Q: What does RPBE//r2SCAN+rVV10 give for the etch step (*Si)2SiCl2 + Cl(g) → (*Si)SiCl3 + *Si• (Cl• breaking the Si-Si back bond; once the site has reacted with 1 Cl2) on Si(111) capped by a monolayer of Cl, one on each topmost Si (1.15 nm² cell) (remark: not checked against measurements; an adsorbed atom starts beneath the surface; includes the strain of a crowded layer; without the halogen atom's spin-orbit coupling)?
A: The adsorption energy of the reactant in the initial state, negative when bound is -0.15 eV.